Calculated properties

Crystal & Case & Method & Remark & Cu 2p3/2 core-level binding energy (CLBE, Fermi-level reference, aligned to one measured peak) [eV] & Cu 2p3/2 relative binding energy (substrate line set to zero) [eV] & Initial-state component of the Cu 2p3/2 binding energy shift with respect to the substrate line [eV] & Final-state (screening) contribution to the Cu 2p3/2 binding energy shift from the substrate line [eV] \\
\hline
bare Cu(100) & surface Cu atom (bonded to 8 Cu, and to N of the adsorbate; 0.2 Å above the adsorbate-free surface's top heavy atom; one of 2 alike) beside the adsorbed product of the step SiMe3(NMe2) → SiMe3* + NMe2*, coverage 0.99 per nm² & r2SCAN ΔSCF on r2SCAN+rVV10 geometries & its lab check passed, but had no case like this; the product may have lower forms & 932.38 & -0.43 & -0.40 & -0.03 \\